Computed values

Within r2SCAN+rVV10, C₂₀H₂₀Br₄O₈ (space group P1̄) is found to have a first-neighbor distance r(C–H) of 1.08 Å, a first-neighbor distance r(C–O) of 1.21 Å, a C–C nearest-neighbor distance of 1.35 Å and a first-neighbor distance r(C–Br) of 1.96 Å.
Within r2SCAN+U, Ra₂GdMoO₆ (space group I4/mmm) is found to have a first-neighbor distance r(Mo–O) of 1.92 Å, a first-neighbor distance r(Gd–O) of 2.28 Å and a first-neighbor distance r(Ra–O) of 3.02 Å.
Y₂S₃ (space group Ia3̄) was studied in r2SCAN+rVV10, where its first-neighbor distance r(Y–S) equals 2.73 Å.
Within r²SCAN, YIr₂Al₅ (space group Immm) is found to have a first-neighbor distance r(Ir–Al) of 2.41 Å and a first-neighbor distance r(Y–Ir) of 3.14 Å.
Fr₃LiIrO₄ (space group C2/c) was studied in r²SCAN, where its first-neighbor distance r(Ir–O) equals 1.92 Å, its first-neighbor distance r(Li–O) equals 1.99 Å and its first-neighbor distance r(Fr–O) equals 3.06 Å.
Within r2SCAN+U, Zn₂NiF₆ (space group C2/m) is found to have a first-neighbor distance r(Zn–F) of 1.89 Å and a first-neighbor distance r(Ni–F) of 1.95 Å.
Mg₂Rh₅ZnP₂ (space group P4/mbm) was studied in r²SCAN, where its first-neighbor distance r(Rh–P) equals 2.28 Å, its first-neighbor distance r(Mg–P) equals 2.62 Å and its first-neighbor distance r(Rh–Zn) equals 2.64 Å.
KSr2InBr6 (space group R3) was studied in r2SCAN+rVV10, where its first-neighbor distance r(Sr–Br) equals 3.00 Å, its first-neighbor distance r(K–Br) equals 3.25 Å and its first-neighbor distance r(In–Br) equals 3.29 Å.
Within r2SCAN+rVV10, Y₃SbTe₂ (space group Immm) is found to have a first-neighbor distance r(Y–Sb) of 3.01 Å and a first-neighbor distance r(Y–Te) of 3.08 Å.
Within r²SCAN, HfCo₈Zn₃ (space group P3m1) is found to have a Co–Co nearest-neighbor distance of 2.30 Å, a first-neighbor distance r(Co–Zn) of 2.68 Å and a first-neighbor distance r(Hf–Co) of 2.78 Å.
Co₄InGe₆ (space group I4̄2m) was studied in r²SCAN, where its first-neighbor distance r(Co–Ge) equals 2.32 Å and its first-neighbor distance r(Co–In) equals 2.79 Å.
MgZnTe₂ (space group Pmn2₁) was studied in r2SCAN+rVV10, where its first-neighbor distance r(Zn–Te) equals 2.64 Å and its first-neighbor distance r(Mg–Te) equals 2.76 Å.
Within r2SCAN+U, Np₂AmO₆ (space group P3̄m1) is found to have a first-neighbor distance r(Np–O) of 2.32 Å and a first-neighbor distance r(Am–O) of 2.34 Å.
Within r²SCAN, CaPtZn2Ge (space group Imm2) is found to have a first-neighbor distance r(Zn–Ge) of 2.47 Å, a first-neighbor distance r(Pt–Ge) of 2.50 Å, a Zn–Zn nearest-neighbor distance of 2.51 Å and a first-neighbor distance r(Ca–Ge) of 3.18 Å.
Within r²SCAN, SrReO₃ (space group C2/m) is found to have a first-neighbor distance r(Re–O) of 1.84 Å and a first-neighbor distance r(Sr–O) of 2.58 Å.
Within r²SCAN, Sr2PdSnO6 (space group P21/c) is found to have a first-neighbor distance r(Pd–O) of 2.02 Å, a first-neighbor distance r(Sn–O) of 2.05 Å and a first-neighbor distance r(Sr–O) of 2.48 Å.
NiRh4Ge2 (space group R-3m) was studied in r²SCAN, where its first-neighbor distance r(Rh–Ge) equals 2.46 Å and its first-neighbor distance r(Ni–Rh) equals 2.51 Å.
ZrFe₂B₂ (space group I4/mmm) was studied in r²SCAN, where its B–B nearest-neighbor distance equals 1.80 Å, its first-neighbor distance r(Fe–B) equals 2.21 Å and its first-neighbor distance r(Zr–B) equals 2.56 Å.
Ba3Tm2ReO9 (space group P-3m1) was studied in r²SCAN, where its first-neighbor distance r(Re–O) equals 1.92 Å, its first-neighbor distance r(Tm–O) equals 2.12 Å and its first-neighbor distance r(Ba–O) equals 2.88 Å.
C12H13N3O6 (space group P21) was studied in r2SCAN+rVV10, where its first-neighbor distance r(C–O) equals 1.40 Å.
Within r²SCAN, Mg₃Cu₂Ga₃ (space group Cmcm) is found to have a first-neighbor distance r(Cu–Ga) of 2.41 Å, a first-neighbor distance r(Mg–Cu) of 2.80 Å and a first-neighbor distance r(Mg–Ga) of 2.80 Å.
Within r²SCAN, Rh3Be5 (space group Cmmm) is found to have a first-neighbor distance r(Rh–Be) of 2.27 Å and a Be–Be nearest-neighbor distance of 2.32 Å.
YHBrCl (space group P-6m2) was studied in r2SCAN+rVV10, where its first-neighbor distance r(Y–H) equals 2.18 Å, its first-neighbor distance r(Y–Cl) equals 2.79 Å and its first-neighbor distance r(Y–Br) equals 2.91 Å.
Within r2SCAN+rVV10, CePtCl₆ (space group C2/m) is found to have a first-neighbor distance r(Pt–Cl) of 2.32 Å and a first-neighbor distance r(Ce–Cl) of 2.52 Å.
Within r²SCAN, DyPd₂Ge₂ (space group I4/mmm) is found to have a Ge–Ge nearest-neighbor distance of 2.41 Å, a first-neighbor distance r(Pd–Ge) of 2.50 Å and a first-neighbor distance r(Dy–Ge) of 3.22 Å.
Within r²SCAN, Ti6CoSb2 (space group P-62m) is found to have a first-neighbor distance r(Ti–Co) of 2.42 Å and a first-neighbor distance r(Ti–Sb) of 2.82 Å.
KCaSbCl₆ (space group P312) was studied in r2SCAN+rVV10, where its first-neighbor distance r(Sb–Cl) equals 2.66 Å, its first-neighbor distance r(Ca–Cl) equals 2.73 Å and its first-neighbor distance r(K–Cl) equals 3.10 Å.
Within r²SCAN, Tm₄Rh₇Ge₆ (space group Im3̄m) is found to have a first-neighbor distance r(Rh–Ge) of 2.55 Å and a first-neighbor distance r(Tm–Rh) of 2.93 Å.
Li3Np2ZrS6 (space group C2/m) was studied in r²SCAN, where its first-neighbor distance r(Li–S) equals 2.60 Å, its first-neighbor distance r(Zr–S) equals 2.61 Å and its first-neighbor distance r(Np–S) equals 2.78 Å.
Within r²SCAN, RbSe₂IO₈ (space group C2/m) is found to have a first-neighbor distance r(Se–O) of 1.61 Å, a first-neighbor distance r(I–O) of 2.14 Å and a first-neighbor distance r(Rb–O) of 2.87 Å.
Within r²SCAN, CaCu₂Al₉ (space group I4₁/amd) is found to have a first-neighbor distance r(Cu–Al) of 2.57 Å and a first-neighbor distance r(Ca–Al) of 3.32 Å.
Within r²SCAN, SrMg₂Pt₄Ge₄ (space group I4̄2m) is found to have a first-neighbor distance r(Pt–Ge) of 2.38 Å, a first-neighbor distance r(Mg–Pt) of 2.74 Å and a first-neighbor distance r(Sr–Ge) of 3.26 Å.